First-principles data

When the strontium copper molybdenum oxide Sr3CuMoO6 (space group C2/c) is calculated with DFT-PBEsol, the net magnetic moment μ is 0.09 μ_B/atom.
We ran DFT-r2SCAN on GdCoIn5 intermetallic (space group P4/mmm) and found that its net magnetic moment μ is 1.00 μ_B/atom.
When the titanium molybdenum selenide Ti4MoSe8 (space group C2/m) is calculated with DFT-HSE06, the net magnetic moment μ is 0.13 μ_B/atom.
When CoTa6C3S6 (space group C2/m) is calculated with DFT-PBEsol, the net magnetic moment μ is 0.07 μ_B/atom.